Calculated properties

| Crystal | Symmetry | Method | Result |
|---|---|---|---|
| Ca2SiTe4 | I-42m | LDA | formation enthalpy -0.76 eV per atom |
| Ti3SnO8 | P-43m | PET-OMat-S (machine-learned potential) | lowest zone-center optical phonon frequency (negative if imaginary) -210.6 cm-1 |
| SnPd<sub>2</sub>La<sub>2</sub> | Immm, #71 | r2SCAN | length of lattice vector a 4.734 Å; unit-cell parameter b 6.021 Å; c lattice constant 8.577 Å; mass per unit volume 8.277 g cm⁻³; average nearest-neighbor distance 2.880 Å |
| Mo3C2 | C2/m | SCAN | electronic DOS in a window of about ±0.2 eV centered on the Fermi energy 0.522 states/eV per atom |